First-principles data

An O atom (bonded to 2 In and 1 Zn; 3.93 Å from the defect) at an O vacancy (charge +2; the missing O was bonded to 3 In; nearest metals In at 2.1 Å, In at 2.2 Å, In at 2.2 Å, Zn at 3.0 Å and In at 3.2 Å) in am-InGaZnO4 was studied in r²SCAN (remark: not checked against measurements; a learned potential made the glass; without the cell's charged background, about 0.2 eV higher per unit of positive charge; with the core hole its sign may differ), where its initial-state O 1s binding-energy shift (relative to its element's mean in the defect-free film) equals -0.49 eV and its initial-state O 1s binding-energy shift (relative to the same atom without the defect) equals 0.01 eV.